Q: What does r²SCAN+U give for Bi<sub>2</sub>FeTiO<sub>6</sub> (P1)?
A: The abs(m<sub>spin</sub>) on Fe (SOC) is 3.38 Bohr magnetons.

Task: estimate the r²SCAN+U result for Li2Fe2NpO6 (C2/m).
Answer: abs(m<sub>spin</sub>) on Fe (SOC) 3.41 Bohr magnetons and abs(m<sub>spin</sub>) on Np (SOC) 1.14 Bohr magnetons

Task: estimate the r2SCAN meta-GGA result for PuLa<sub>2</sub>Ca<sub>3</sub>N<sub>6</sub> (C2/m).
Answer: abs(m<sub>spin</sub>) on Pu (SOC) 2.05 Bohr magnetons and abs(m<sub>spin</sub>) on N (SOC) 0.08 Bohr magnetons

Task: estimate the r2SCAN meta-GGA result for NaRhTeO<sub>6</sub> (P-31c).
Answer: abs(m<sub>spin</sub>) on Rh (SOC) 0.85 Bohr magnetons and total spin moment M<sub>spin</sub> with spin–orbit coupling (SOC) 1.99 μB per formula unit

Task: estimate the r2SCAN meta-GGA result for Mg2TiAu3 (P4/mmm).
Answer: abs(m<sub>spin</sub>) on Ti (SOC) 0.82 Bohr magnetons

Q: What does r2SCAN meta-GGA give for BeCrCm<sub>3</sub>S<sub>7</sub> (P6<sub>3</sub>)?
A: The abs(m<sub>spin</sub>) on Cr (SOC) is 2.64 Bohr magnetons and the Cm-site μ<sub>spin</sub> magnitude (incl. SO coupling) is 6.48 Bohr magnetons.

Q: What does r2SCAN meta-GGA give for Hf<sub>2</sub>CrPt<sub>9</sub> (P4/mmm)?
A: The abs(m<sub>spin</sub>) on Cr (SOC) is 3.34 Bohr magnetons and the total spin moment M<sub>spin</sub> with spin–orbit coupling (SOC) is 3.28 μB per formula unit.

Q: What does r2SCAN meta-GGA give for Ce<sub>2</sub>PdPtP<sub>2</sub> (P-6m2)?
A: The abs(m<sub>spin</sub>) on Ce (SOC) is 0.95 Bohr magnetons and the total spin moment M<sub>spin</sub> with spin–orbit coupling (SOC) is 2.03 μB per formula unit.